Computed values

r2SCAN gives Li substituting for Cu in stannite Cu2ZnGeSe4 (I-42m) (1 in 8) a cell parameter a of 5.583 Å, a c-axis lattice parameter of 11.24 Å, an average bond length at the dopant site (4 nearest neighbors) of 2.462 Å and a change in average atomic volume of 0.564 %.

HSE03 gives a substitutional C impurity at the N site (CN) (site 3 of 5) in HfZrTi₃N₅ (R3m) (20% C) a D(E) averaged from about 0.4 eV below to about 0.4 eV above EF of 0.300 states/eV per atom.